Computed values

r2SCAN predicts that tetragonal P42/nmc HfO2 co-doped with Sc on 3.12% of cation sites and F on 1.56% of anion sites (fully relaxed, single Hf31ScO63F SQS) (remark: not checked against measurements; the tetragonal cell is distorted, and is tetragonal only on average) has a mean electronic dielectric constant of 4.65.
DD-PBE0 on HSE06 geometries gives a technetium-on-gallium substitution in ZnGaInO4 (space group P2/m, No. 10) (Ga and Zn ordered in rows, charge +3, spin 1/2, about Cs symmetry, nucleus: Tc with 5 O at 1.76 to 2.11 Å, part of the defect and with the most spin) a Voronoi spin population of the atom of 0.703 electrons.
scalar-relativistic CCSD(T) gives an isolated neutral N–Kr atom pair (lowest electronic state found, relative to the separated-atom limit) (remark: not checked against measurements) a pair potential V(r) at r = 0.125 Å of 11778.9 eV, a pair potential V(r) at r = 0.15 Å of 8481.8 eV, a pair potential V(r) at r = 0.2 Å of 4895.2 eV, a pair potential V(r) at r = 0.25 Å of 3158.9 eV, a pair potential V(r) at r = 0.3 Å of 2133.4 eV and a pair potential V(r) at r = 0.35 Å of 1461.7 eV.
harmonic transition-state theory on optB88-vdW//rev-vdW-DF2 gives the formation of cyclo[C(CH)CCCHCH]* and H* from cyclo[C(CH)CCHCHCH]* on the Si termination of PtSi(011) (lattice constants b < a < c) (remark: the same calculation in rev-vdW-DF2 missed its lab check on barriers) a log10(k_f/s⁻¹) at 200 °C of -9.1, a log10(k_f/s⁻¹) at 300 °C of -5.3, a log10(k_f/s⁻¹) at 400 °C of -2.7 and a log10 of the reverse rate constant in s⁻¹ at 300 °C, per site at unit coverages of -0.7.
HSE06 predicts that orthorhombic PdGe (r2SCAN-optimized geometry with lattice parameters b < a < c) has a G/A (ballistic) across (111) of 0.526 ×10¹⁵ S/m².
r²SCAN+rVV10 predicts that the reaction PH3(g) → PH2* + H* (dissociative adsorption) at the two atoms of one dimer (bare Ge and bare Ge) on clean Si(001)-2x1 (2.36 nm² supercell) (remark: not checked against measurements) has a reaction energy with the separated reactants as the zero of energy, to the product of -1.66 eV.
transition-state theory on optB88-vdW//r²SCAN+rVV10 predicts that the reaction [C4H10O3P]* + Mo(PhEt)2 → [C4H10O3P]Mo(PhEt)* + PhEt (Mo(PhEt)2 = bis(ethylbenzene)molybdenum) at a full inhibitor layer of butylphosphonic acid (bound by BuPO3H2 + OH* → PC4H10O3* + H2O; 5.4 per nm²), less one molecule per cell, on amorphous Al2O3 surface bearing 7.2 OH groups per nm² (supercell area 1.11 nm², p_gas = 10 Pa) (remark: not checked against measurements; from a constrained structure, not a true saddle; one patch of a glass that a learned potential made; the products lie above the transition state; the reference layer relaxed to a lower form; the slab has a lower form; with estimated vibrations) has a log10 of the fraction of impinging molecules that react at 250 °C of -22.1.
ωB97M-V/SMD//B3LYP-D4 gives the third transition state in the aqueous cleavage of the Si-N bond of Si(OH)3-N(SiH3)2 (a cluster model of silicon nitride) by water (helped by ethylenediamine) (3 further explicit waters, etchant at 1 mol/L, associative path; at this point: Si-N breaks and H transfer) a Si(central)–N(leaving) Wiberg index of 0.22, an IAO atomic charge at the Si centre of 1.87 e and an IAO charge q(N) of the leaving atom of -1.15 e.
transition-state theory on rev-vdW-DF2//r²SCAN+rVV10 gives the reaction NH2* + benzotriazole → C6H4N3* + NH3 on NH2/NH-terminated amorphous Si3N4 (4.3 NH2/nm², 4.3 NH/nm²) (supercell area 1.16 nm², p_gas = 10 Pa) (remark: this method missed its lab check on sticking probabilities; its edge-sharing tetrahedra may be unusually reactive; one patch of a glass that a learned potential made; the saddle may be that of another motion; the slab has a lower form) a log10 of net reaction events per site per second at 150 °C, disregarding competing reactions of -2.4, a log10 of net reaction events per site per second at 250 °C, disregarding competing reactions of -2.0, a log10 of net reaction events per site per second at 350 °C, disregarding competing reactions of -1.7 and a log10 of net reaction events per site per second at 450 °C, disregarding competing reactions of -1.4.
r²SCAN+rVV10 predicts that an unsupported (001) nanosheet comprising 4 cationic layers of orthorhombic Pca21-HfO2 (after in-plane cell relaxation, using pre-relaxation areas, no surface passivation, c as polar axis, P+ and P− faces as cut) (remark: not checked against measurements) has a parent-crystal ΔE vs. bulk monoclinic (P21/c) of 44.8 meV per cation.
transition-state theory on optB88-vdW//r²SCAN+rVV10 gives the reaction Ru(EtCp)2 → Ru(EtCp)* + EtCp* (Ru(EtCp)2 = bis(ethylcyclopentadienyl)ruthenium) at a full inhibitor layer of pyridine (bound by pyridine → C5H4N* + ½ H2; 4.7 per nm²), less one molecule per cell, on W (110), bare (supercell area 1.48 nm², p_gas = 10 Pa) (remark: not checked against measurements; a spectator ligand has slipped on or left its metal; from a constrained structure, not a true saddle; the inhibitors move aside, over an unknown barrier; the true top may be higher; with estimated vibrations) a log10 of the rate constant from the adsorbed state in s⁻¹ at 250 °C of -15.2.
CCSD(T)//ωB97X-D3(BJ) gives F⁻ formation from gaseous LaOF by electron-induced ion-pair dissociation, leaving LaO⁺ (remark: not checked against measurements) a thermochemical threshold at 0 K of 7.93 eV.
optB88-vdW//rev-vdW-DF2 gives SiH2I* → SiH2* + I* on the Si-terminated Mo3Si(110) surface (remark: the same calculation in rev-vdW-DF2 missed its lab check) a forward activation barrier from the adsorbed reactant of 0.22 eV.
r²SCAN-D4//ωB97X-D3(BJ) predicts that the gas-phase reaction e + Fe(C4H6)(CO)2 → CO⁺ + Fe(C4H6)(CO) + 2e (ligand: butadiene) (remark: not checked against measurements; a ground state's spin is unsure) has a thermochemical threshold at 0 K of 15.38 eV.
harmonic transition-state theory on optB88-vdW//rev-vdW-DF2 gives CH3CHC* → CH2CHC* + H* on the Si-terminated TaSi2(10-12) surface (remark: the same calculation in rev-vdW-DF2 missed its lab check on barriers; the surface itself rearranges) a log10 of the reverse rate constant in s⁻¹ at 300 °C, per site at unit coverages of 5.2.
rev-vdW-DF2 predicts that CCHC(C)O(a) → CCC(C)O(a) + H(a) on the Mo(321) facet (remark: this method missed its lab check) has a forward activation barrier from the adsorbed reactant of 0.90 eV.